{"compound": "c-silicon", "system": "Tl_{Si}, charge 0, spin 1/2, about C3v symmetry, nucleus: Si with 4 Si at 2.33 to 2.36 Å, 2.33 Å from the atom with the most spin, mean of 3 alike", "method": "DD-PBE0 on HSE06 geometries", "remark": "probably depends on the cell's size", "net spin on the atom (in its Voronoi cell) [electrons]": 0.018}
{"compound": "4H-silicon carbide", "space_group": "P63mc", "system": "C_{i}, 4H polytype, charge 0, spin 1, about Cs symmetry, nucleus: C with 4 Si at 1.86 to 1.89 Å, 2.77 Å from the atom with the most spin, mean of 2 alike", "method": "r2SCAN on HSE06 geometries", "net spin on the atom (in its Voronoi cell) [electrons]": 0.032}